When the tetragonal polymorph of Hf₀.₅Zr₀.₅O₂ (P42/nmc) with cerium replacing 6.25% of the host cations (film constrained in plane to the (001) net of the polar phase, biaxially strained by -3%, own lowest-energy orientation, alloy modeled by one Hf₁₅Zr₁₅Ce₂O₆₄ SQS) is calculated with r2SCAN+rVV10, the average Bader charge per Ce atom is 2.41 e, the average Bader charge per Hf atom is 2.73 e, the average Bader charge per Zr atom is 2.69 e and the average Bader charge per O atom is -1.35 e.